[r²SCAN-D4/SMD//B3LYP-D4 with 12 explicit outer waters] complexation equilibrium [Zn(H2O)6]²⁺ + NO3⁻ ⇌ [Zn(NO3)(H2O)5]⁺ + H2O in water, ligand, in any protonation state: nitrate (remark: the same calculation in ωB97M-V/SMD missed its lab check; the method's mean absolute error on like measurements is 1.9 log units): lg K for complex formation at 25 °C = 0.8
[r²SCAN-D4/SMD//B3LYP-D4 with 12 explicit outer waters] complexation equilibrium [Cr(HO2)(H2O)5]²⁺ + HO2⁻ ⇌ [Cr(HO2)2(H2O)4]⁺ + H2O in water, ligand, in any protonation state: peroxide (remark: the same calculation in ωB97M-V/SMD missed its lab check; the method's mean absolute error on like measurements is 1.9 log units): lg K for complex formation at 25 °C = 6.4
[LC-ωPBE-D3(BJ)/SMD//B3LYP-D4 with no outer waters] aqueous complex formation ([Ni(H2O)6]^2+ + C5H7NO4^2- = [Ni(C5H7NO4)(H2O)3] + 3 H2O), ligand, in any protonation state: L-glutamate (remark: the same calculation in ωB97M-V/SMD missed its lab check; the method's mean absolute error on like measurements is 8.8 log units): lg K for complex formation at 25 °C = 24.1
[r²SCAN-D4/SMD//B3LYP-D4 with no outer waters] [Co(H2O)6]^2+ + NH3 <=> [Co(NH3)(H2O)5]^2+ + H2O (aqueous) (remark: the same calculation in ωB97M-V/SMD missed its lab check; the method's mean absolute error on like measurements is 8.8 log units): lg K for complex formation at 25 °C = 5.1
[ωB97M-V/SMD//B3LYP-D4 with 12 explicit outer waters plus a DLPNO-CCSD(T) correction found without them] aqueous reaction of [Cu(H2O)4]⁺ with C6H15NO3 to form [Cu(C6H15NO3)(H2O)]⁺ and 3 H2O, ligand, in any protonation state: triethanolamine (remark: the same calculation in ωB97M-V/SMD missed its lab check; the method's mean absolute error on like measurements is 2.3 log units): lg K for complex formation at 25 °C = 7.8
[r²SCAN-D4/SMD//B3LYP-D4 with no outer waters] binding of the HO2⁻ anion to [Cd(H2O)7]²⁺ yielding [Cd(HO2)(H2O)5]⁺ + 2 H2O in water, ligand, in any protonation state: peroxide (remark: the same calculation in ωB97M-V/SMD missed its lab check; the method's mean absolute error on like measurements is 8.8 log units; a structure keeps a stray imaginary mode): lg K for complex formation at 25 °C = 10.7
[PBE0-D3(BJ)/SMD//B3LYP-D4 with 12 explicit outer waters] [Ni(NH2OH)(H2O)5]^2+ + NH2OH <=> [Ni(NH2OH)2(H2O)4]^2+ + H2O (aqueous), ligand, in any protonation state: hydroxylamine (remark: the same calculation in ωB97M-V/SMD missed its lab check; the method's mean absolute error on like measurements is 2.2 log units): lg K for complex formation at 25 °C = 3.1
[PBE0-D3(BJ)/SMD//B3LYP-D4 with 12 explicit outer waters] reaction [Al(H2O)6]³⁺ + C3H5O3⁻ ⇌ [Al(C3H5O3)(H2O)4]²⁺ + 2 H2O in aqueous solution, ligand, in any protonation state: L-lactate (remark: the same calculation in ωB97M-V/SMD missed its lab check; the method's mean absolute error on like measurements is 2.2 log units): lg K for complex formation at 25 °C = 6.6
[ωB97M-V/SMD//B3LYP-D4 with 12 explicit outer waters] the aqueous equilibrium [MoF3(H2O)3] + F⁻ ⇌ [MoF4(H2O)2]⁻ + H2O (remark: this method missed its lab check; the method's mean absolute error on like measurements is 1.8 log units): lg K for complex formation at 25 °C = -1.3, standard reaction Gibbs energy at 25 °C = 7.4 kJ mol⁻¹
[LC-ωPBE-D3(BJ)/SMD//B3LYP-D4 with no outer waters] displacement of 2 H2O from aqueous [La(H2O)9]³⁺ by one NH2OH to form [La(NH2OH)(H2O)7]³⁺, ligand, in any protonation state: hydroxylamine (remark: the same calculation in ωB97M-V/SMD missed its lab check; the method's mean absolute error on like measurements is 8.8 log units): lg K for complex formation at 25 °C = -0.4
[ωB97M-V/SMD//B3LYP-D4 with 12 explicit outer waters plus a DLPNO-CCSD(T) correction found without them] the aqueous equilibrium [Bi(NH3)3(H2O)3]³⁺ + NH3 + H2O ⇌ [Bi(NH3)4(H2O)4]³⁺ (remark: the same calculation in ωB97M-V/SMD missed its lab check; the method's mean absolute error on like measurements is 2.3 log units): lg K for complex formation at 25 °C = 5.2
[LC-ωPBE-D3(BJ)/SMD//B3LYP-D4 with no outer waters] ligand substitution reaction [Co(H2O)6]³⁺ + C2H3N3 → [Co(C2H3N3)(H2O)5]³⁺ + H2O in water, ligand, in any protonation state: 1,2,4-triazole (remark: the same calculation in ωB97M-V/SMD missed its lab check; the method's mean absolute error on like measurements is 8.8 log units): lg K for complex formation at 25 °C = 9.6
[ωB97M-V/SMD//B3LYP-D4 with 12 explicit outer waters plus a DLPNO-CCSD(T) correction found without them] aqueous-phase ligand exchange [In(C2O4)(H2O)4]⁺ + C2O4²⁻ → [In(C2O4)2(H2O)2]⁻ + 2 H2O, ligand, in any protonation state: oxalate (remark: the same calculation in ωB97M-V/SMD missed its lab check; the method's mean absolute error on like measurements is 2.3 log units): lg K for complex formation at 25 °C = 5.8
[LC-ωPBE-D3(BJ)/SMD//B3LYP-D4 with no outer waters] the aqueous equilibrium [Zn(H2O)6]²⁺ + C2H6O2 ⇌ [Zn(C2H6O2)(H2O)4]²⁺ + 2 H2O, ligand, in any protonation state: ethylene glycol (remark: the same calculation in ωB97M-V/SMD missed its lab check; the method's mean absolute error on like measurements is 8.8 log units): lg K for complex formation at 25 °C = 1.3
[PBE0-D3(BJ)/SMD//B3LYP-D4 with no outer waters] equilibrium [SnF2(H2O)](aq) + F⁻(aq) ⇌ [SnF3]⁻(aq) + H2O (remark: the same calculation in ωB97M-V/SMD missed its lab check; the method's mean absolute error on like measurements is 8.8 log units): lg K for complex formation at 25 °C = 16.6
[ωB97M-V/SMD//B3LYP-D4 with no outer waters] the aqueous equilibrium [Fe(H2O)6]³⁺ + C2H8N2 ⇌ [Fe(C2H9N2)(OH)(H2O)4]³⁺ + H2O, ligand, in any protonation state: ethylenediamine (remark: this method missed its lab check; the method's mean absolute error on like measurements is 8.1 log units): lg K for complex formation at 25 °C = 18.9, standard reaction Gibbs energy at 25 °C = -107.7 kJ mol⁻¹
[r²SCAN-D4/SMD//B3LYP-D4 with 12 explicit outer waters] reaction [Zn(NO3)(H2O)5]⁺ + NO3⁻ ⇌ [Zn(NO3)2(H2O)4] + H2O in water, ligand, in any protonation state: nitrate (remark: the same calculation in ωB97M-V/SMD missed its lab check; the method's mean absolute error on like measurements is 1.9 log units): lg K for complex formation at 25 °C = 2.2
[ωB97M-V/C-PCM//B3LYP-D4 with no outer waters] binding of the C2H4NO2⁻ anion to [Al(C2H5NO2)(OH)(H2O)4]²⁺ yielding [Al(C2H4NO2)2(H2O)2]⁺ + 3 H2O in water, ligand, in any protonation state: glycinate (remark: the same calculation in ωB97M-V/SMD missed its lab check): lg K for complex formation at 25 °C = 22.2
[PBE0-D3(BJ)/SMD//B3LYP-D4 with no outer waters] the aqueous equilibrium [Mn(H2O)6]²⁺ + C3H3N2⁻ ⇌ [Mn(C3H4N2)(OH)(H2O)4]⁺ + H2O, ligand, in any protonation state: pyrazole (remark: the same calculation in ωB97M-V/SMD missed its lab check; the method's mean absolute error on like measurements is 8.8 log units): lg K for complex formation at 25 °C = 11.7
[ωB97M-V/SMD//B3LYP-D4 with no outer waters] displacement of 2 H2O from aqueous [Ru(H2O)6]³⁺ by one C2H8N2 to form [Ru(C2H8N2)(H2O)4]³⁺, ligand, in any protonation state: ethylenediamine (remark: this method missed its lab check; the method's mean absolute error on like measurements is 8.1 log units): lg K for complex formation at 25 °C = 28.7, standard reaction Gibbs energy at 25 °C = -163.9 kJ mol⁻¹
[ωB97M-V/SMD//B3LYP-D4 with no outer waters] [MnF(H2O)5]⁺ + F⁻ ⇌ [MnF2(H2O)4] + H2O in water (remark: this method missed its lab check; the method's mean absolute error on like measurements is 8.1 log units): lg K for complex formation at 25 °C = 10.6, standard reaction Gibbs energy at 25 °C = -60.7 kJ mol⁻¹
[ωB97M-V/C-PCM//B3LYP-D4 with no outer waters] [Fe(NH3)5(H2O)]^2+ + NH3 <=> [Fe(NH3)6]^2+ + H2O (aqueous) (remark: the same calculation in ωB97M-V/SMD missed its lab check): lg K for complex formation at 25 °C = 0.8
[r²SCAN-D4/SMD//B3LYP-D4 with 12 explicit outer waters] aqueous-phase displacement of H2O from the [Zn(H2O)6]²⁺ ion by Br⁻ to form [ZnBr(H2O)5]⁺ (remark: the same calculation in ωB97M-V/SMD missed its lab check; the method's mean absolute error on like measurements is 1.9 log units): lg K for complex formation at 25 °C = -0.4
[ωB97M-V/SMD//B3LYP-D4 with 12 explicit outer waters] ligand-exchange equilibrium [Al(H2O)6]³⁺ + C5H7NO4²⁻ ⇄ [Al(C5H8NO4)(OH)(H2O)4]⁺ + H2O in aqueous medium, ligand, in any protonation state: L-glutamate (remark: this method missed its lab check; the method's mean absolute error on like measurements is 1.8 log units): lg K for complex formation at 25 °C = 9.5, standard reaction Gibbs energy at 25 °C = -54.5 kJ mol⁻¹
[PBE0-D3(BJ)/SMD//B3LYP-D4 with 12 explicit outer waters] complexation equilibrium [MoF5(H2O)]⁻(aq) + F⁻(aq) ⇌ [MoF6]²⁻(aq) + H2O (remark: the same calculation in ωB97M-V/SMD missed its lab check; the method's mean absolute error on like measurements is 2.2 log units): lg K for complex formation at 25 °C = -2.1
[ωB97M-V/C-PCM//B3LYP-D4 with no outer waters] aqueous equilibrium [Cu(SO4)(H2O)3]⁻ + SO4²⁻ ⇌ [Cu(SO4)2]³⁻ + 3 H2O, ligand, in any protonation state: sulfate (remark: the same calculation in ωB97M-V/SMD missed its lab check): lg K for complex formation at 25 °C = 4.8
[PBE0-D3(BJ)/SMD//B3LYP-D4 with 12 explicit outer waters] reaction [Ni(C2O4)(H2O)4] + C2O4²⁻ ⇌ [Ni(C2O4)2(H2O)2]²⁻ + 2 H2O in aqueous solution, ligand, in any protonation state: oxalate (remark: the same calculation in ωB97M-V/SMD missed its lab check; the method's mean absolute error on like measurements is 2.2 log units): lg K for complex formation at 25 °C = 4.9
[r²SCAN-D4/SMD//B3LYP-D4 with no outer waters] aqueous-phase complex formation equilibrium [Ga(H2O)6]³⁺ + C2H2N3⁻ ⇄ [Ga(C2H3N3)(OH)(H2O)4]²⁺ + H2O, ligand, in any protonation state: 1,2,3-triazole (remark: the same calculation in ωB97M-V/SMD missed its lab check; the method's mean absolute error on like measurements is 8.8 log units): lg K for complex formation at 25 °C = 18.5
[DLPNO-CCSD(T)/CBS//B3LYP-D4 plus ωB97M-V/SMD solvation with no outer waters] binding of the C5H7O2⁻ anion to [Pb(H2O)6]²⁺ yielding [Pb(C5H7O2)(H2O)3]⁺ + 3 H2O in water, ligand, in any protonation state: acetylacetonate (remark: the same calculation in ωB97M-V/SMD missed its lab check; the method's mean absolute error on like measurements is 9.5 log units): lg K for complex formation at 25 °C = 15.2
[LC-ωPBE-D3(BJ)/SMD//B3LYP-D4 with no outer waters] the aqueous equilibrium [Co(NH3)5(H2O)]³⁺ + NH3 ⇌ [Co(NH3)6]³⁺ + H2O (remark: the same calculation in ωB97M-V/SMD missed its lab check; the method's mean absolute error on like measurements is 8.8 log units): lg K for complex formation at 25 °C = 9.4
[ωB97M-V/C-PCM//B3LYP-D4 with no outer waters] displacement of 2 H2O from aqueous [Ga(H2O)6]³⁺ by one C2H6O2 to form [Ga(C2H6O2)(H2O)4]³⁺, ligand, in any protonation state: ethylene glycol (remark: the same calculation in ωB97M-V/SMD missed its lab check): lg K for complex formation at 25 °C = -0.1
[r²SCAN-D4/SMD//B3LYP-D4 with 12 explicit outer waters] aqueous complex formation ([Pb(H2O)6]^2+ + C3H2O4^2- = [Pb(C3H2O4)(H2O)3] + 3 H2O), ligand, in any protonation state: malonate (remark: the same calculation in ωB97M-V/SMD missed its lab check; the method's mean absolute error on like measurements is 1.9 log units): lg K for complex formation at 25 °C = 6.9